Crystal & Space group & Theory & Superconducting transition temperature for μ* = 0.10 [K] & Superconducting transition temperature for μ* = 0.16 [K] \\
\hline
Sr2PdPt3Al4 & P-4m2 & PBEsol + spin-orbit coupling & 0.48 & 0.00 \\
HfGeSe & P4/nmm, no. 129 & PBEsol + spin-orbit coupling & 0.00 & 0.00 \\
InZrIr2 & I4/mmm, no. 139 & PBEsol + spin-orbit coupling & 0.00 & 0.00 \\
ThRhSi3 & I4mm & PBEsol + spin-orbit coupling & 0.49 & 0.00 \\
Ni2MgLa2 & P4/mbm, no. 127 & r2SCAN & 2.8 & 1.3 \\
Sc3Sb2Te & Immm, no. 71 & r2SCAN & 0.00 & 0.00 \\
AlAu4 & P213, no. 198 & r2SCAN & 2.0 & 0.97 \\
Hf2PdSb3 & P-4m2 & PBEsol + spin-orbit coupling & 1.8 & 0.61 \\
Rh2YB2C & I4/mmm, no. 139 & r2SCAN & 0.83 & 0.12 \\
Y4Sb3Te & Pmmm & PBEsol + spin-orbit coupling & 0.00 & 0.00 \\
Sc4As3S & Cmmm, no. 65 & r2SCAN & 0.00 & 0.00 \\
Y2NiCu & Amm2 & r2SCAN & 0.11 & 0.00 \\
AuNiHf & I4mm, no. 107 & PBEsol + spin-orbit coupling & 0.00 & 0.00 \\
BaSc2Sb2O & P4/mmm & PBEsol + spin-orbit coupling & 0.00 & 0.00 \\
ThP & Fm-3m & r2SCAN & 0.37 & 0.00 \\
CaCu5-type Cu5La & P6/mmm, no. 191 & r2SCAN & 1.4 & 0.40 \\
PtLaGe & I41md, no. 109 & PBEsol + spin-orbit coupling & 5.4 & 3.4 \\
CuHfGe2 & P4/nmm, no. 129 & r2SCAN & 1.2 & 0.25 \\
Pd4Li15 & I-43d, no. 220 & r2SCAN & 0.00 & 0.00 \\
Nb3P & P42/n & PBEsol & 3.0 & 0.97 \\
Ag2Pd3Ba & P6/mmm, no. 191 & r2SCAN & 0.00 & 0.00 \\
Ni12Ca2P7 & P-6, no. 174 & r2SCAN & 2.4 & 0.75 \\
In9Ir2Ba & P6/mmm, no. 191 & PBEsol + spin-orbit coupling & 0.00 & 0.00 \\
AuY2 & Pnma, no. 62 & r2SCAN & 0.83 & 0.18 \\
Cu2MgY2 & P4/mbm, no. 127 & r2SCAN & 4.2 & 2.2 \\
Ti4CO & I41md, no. 109 & r2SCAN & 0.00 & 0.00 \\
SrLaRu2Ge2 & P4mm & r2SCAN & 0.53 & 0.00 \\
Ta2C & Pnnm, no. 58 & r2SCAN & 0.00 & 0.00 \\
Al2CoTa3C & Fd-3m, no. 227 & r2SCAN & 0.00 & 0.00 \\
Sn7La3 & Cmmm, no. 65 & r2SCAN & 2.7 & 1.7 \\
hexagonal Pd2Ge & - & r2SCAN & 0.00 & 0.00 \\
Ga3PtBa4 & Pmm2, no. 25 & r2SCAN & 6.0 & 4.2 \\